First-principles data

## NpBa2Cs3Se6 [C2/m, monoclinic]
r2SCAN+rVV10 results
average electron effective mass: 4.30 m₀

## InYGeS4 [P2_1, monoclinic]
r2SCAN+rVV10 results
average electron effective mass: 0.87 m₀